G₀W₀@r2SCAN, before the exciton predicts that Sc2Ti2O7 (space group Fd-3m) has a calculated band gap by G0W0, before the exciton of 4.15 eV.